PET-OMat-S (machine-learned potential) run on trigonal NiTeSe (11-20) surface [P3m1, no. 156], 7.4 Å thick film finished: surface energy = 0.6 J/m2